Computed values

r2SCAN predicts that IrCo in R3m (remark: not the ground state; doubtful: it includes the strain energy of another functional's geometry) has a formation energy from the elements of 0.1 eV/atom. r2SCAN predicts that Ti₂NbGe₂ in P4/mbm has a formation energy from the elements of -0.7 eV/atom. PBEsol gives Na₃BaSr₂AsSb₂ in Amm2 a formation energy from the elements of -0.8 eV/atom. MACE-MPA-0 (machine-learned potential) predicts that LiMoOsAl in F-43m has a formation energy from the elements of -0.3 eV/atom. r2SCAN+rVV10 gives Ca₂Au₆Sb in P3̄m1 (remark: doubtful: it includes the strain energy of another functional's geometry) a formation energy from the elements of -0.5 eV/atom. PBEsol predicts that TaSnSe₂ in P6̄m2 has a formation energy from the elements of -0.7 eV/atom. PBEsol+D3 gives HgZn₂CdS₄ in Pm (remark: doubtful: it includes the strain energy of another functional's geometry) a formation energy from the elements of -0.6 eV/atom. rMS-RPBEl gives Ag4TeO4S in P213 (remark: doubtful: it includes the strain energy of another functional's geometry) a formation energy from the elements of -0.6 eV/atom.